Calculated properties

PBE0 predicts that zinc-blende CdSe in F-43m has a calculated Eg (direct) of 1.809 eV. Experiment gives CdSe (F-43m) a band gap of 1.7 eV (sphalerite, 300 K, direct).
DFT (LDA) predicts that 1T-SnSe₂ has a calculated electronic band gap of 0.17 eV. When it is measured, the band gap is 1.0 eV (CdI2 type (C6), indirect).
DFT-PBEsol predicts that PbMgSSe in P4/mmm (remark: without LO-TO splitting) has a highest optical phonon frequency at Γ of 163 cm-1.
DFT-PBEsol gives LaGa₂ in P6/mmm (constrained to the SrGa₂ lattice) a N(E) within ~0.2 eV of EF of 0.581 states/eV per atom and an average Fermi velocity of 4.778 10⁵ m/s.
MACE-MPA-0 (machine-learned potential) gives MnFeGa₂F₁₀ in C2/m (+1.5% isotropic strain within the (001) plane) an E(ε) − E(0) of 2.373 meV atom⁻¹ and an average in-plane stress (tensile positive) of 1.846 GPa.
DFT (r2SCAN) predicts that NaPb in Pm-3m has a N(E) within ~0.2 eV of EF of 0.391 states/eV per atom and an average Fermi velocity of 13.31 10⁵ m/s.
DFT-PBE gives LaSn3 in Pm-3m (on the lattice of LaPb3) an average nearest-neighbor distance of 3.520 angstrom and a Sn-site bond length averaged over the 12 nearest neighbours of 3.520 angstrom.
DFT (LDA) gives Ge₂SbAlSe₅ in P3m1 a calculated electronic band gap of 0.26 eV.
DFT-PBEsol predicts that ordered Hf₀.₂₅Ti₀.₇₅Si in Pmmm has a mean atomic volume of 14.9 A^3/atom.
DFT (r2SCAN) predicts that CsHgAs3O6 in R3 (+2% biaxial strain in the (0001) plane, other dimensions held) (remark: doubtful) has an average electron effective mass of 1.15 m_0.
PBE+D3(BJ) gives tetragonal BiOBr in P4/nmm (+2.4% biaxial strain in the (001) plane, other dimensions held) a calculated Eg (direct) of 2.099 eV. In the lab, unstrained BiOBr (P4/nmm) shows a smallest direct gap of 3.0 eV (293 K, optical absorption).
DFT (LDA) predicts that TaVSn₂S₆TeSe in P3m1 has a net magnetization of 0.09 μ_B/atom.
PET-OMat-S (machine-learned potential) gives Na₂Bi₂S₃Se in Imm2 (uniaxially strained by -2.4% along [010]) an E(ε) − E(0) of 5.355 meV atom⁻¹ and a tension-positive uniaxial stress of -3.030 GPa.
DFT-PBE predicts that Fe₂S₃ in R-3c (uniaxial strain ∥ [0001]: +3%, transverse dimensions constant) has an E(ε) − E(0) of 7.994 meV atom⁻¹ and a tension-positive uniaxial stress of 5.584 GPa.
PBE+U gives Ba₂TiCrO₆ in P3m1 a cell parameter a of 5.728 angstrom and a c of 14.06 angstrom.
AM05 gives Ti2PtNiSi2 in P21/m (+2.25% shear strain between [100] and [010]) (remark: doubtful: the average over energy may be far from the value at the Fermi level itself, and can even change the other way) a N(E) within ~0.4 eV of EF of 0.510 states/eV per atom.